When Ac4AsTe3 (#65) is calculated with r2SCAN+rVV10, the magnetization M is 0.00 μ_B/atom. When LuV2O6 (#2) is calculated with r2SCAN+U, with HSE06's ε∞, the static relative permittivity is 17.5. When a (1 0 1)-oriented CdBe4Te5 surface (#119) is calculated with r2SCAN+rVV10 (remark: may be polar), the surface energy γ is 0.58 J/m2. When Li8Cd3 (#166) is calculated with phonons alone in r2SCAN, at 300 K, the electron MFP at room temperature (r²SCAN, incl. SOC correction if any) is 6.1 nm and the intrinsic (phonon-limited) resistivity ρ at room temperature is 20.00 μΩ-cm. We ran PBEsol on a (1 0 2)-oriented Sr2Ga surface (#62) and found that its surface energy γ is 0.57 J/m2. We ran HSE06 on beta-Li2TiO3 and found that its high-frequency dielectric constant is 4.06, its frequency of the softest optical mode at the Brillouin-zone center is 74 1/cm and its frequency of the highest optical mode at the Γ point (LO–TO splitting included) is 794 1/cm. We ran r2SCAN on Cu2Al3 (#164) and found that its average volume per atom is 14.5 A^3/atom. When As2SeS2 (#14) is calculated with r2SCAN+rVV10, the E_f is -0.15 eV atom⁻¹. In experiments on ScAlO3 (Pnma), the density is 4.28 g/cm³ (perovskite). When orthorhombic perovskite ScAlO3 is calculated with r2SCAN, the density ρ is 4.30 g/cm³, the ΔE vs. competing phases is 14 meV/atom and the cohesion energy is 6.79 eV atom⁻¹. When LiPtAl2 (#225) is calculated with r2SCAN, the E_f is -0.89 eV atom⁻¹. When TiNb4C4 (#87) is calculated with r2SCAN, the average volume per atom is 12.3 A^3/atom. When Y2SiTe (#141) is calculated with r2SCAN, the E_f is -1.25 eV atom⁻¹.